Computed values

ZnAuCsTe₂ [Cmme] by GGA-PBEsol -> volume 33.3 Å³ per atom
KNaH4N2 [Pm] by RPA@r²SCAN (remark: doubtful: the cell and its end members may not have kept one structure) -> mixing enthalpy with respect to P21/m KH₂N and P21/m NaH₂N 23.86 meV per atom
BaAuO2 [C2/m] by rVV10 -> volume 18.5 Å³ per atom
NaCl-type SrSe by HSE -> computed smallest valence-to-conduction band gap at the same k-point 3.753 eV; vs experimental value: smallest direct gap 4.47 eV (NaCl structure, 2 K, at X)